- MgHfO3 (R-3, no. 148): DFT-HSE06 calculated bandgap 6.8 eV